Fe5CoNi4 (P4/mmm) by PBEsol → bulk modulus B 207 GPa
LaSmN2 (P4/mmm) by r2SCAN+SOC (remark: doubtful: the cells may be in different spin or electronic states, so their differences needn't come from the stated change) → near-Fermi-level density of states (DOS, window half-width ≈ 0.4 eV) 0.596 states/eV per atom
TaSnSe2 (P-6m2), (11-20) surface, 10.2 Å film by PBEsol → γ_surf 0.97 J/m²
Rb2CaCl2I2 (I4/mmm, No. 139), (100) face, 8.0 Å film by r2SCAN → γ_surf 0.22 J/m²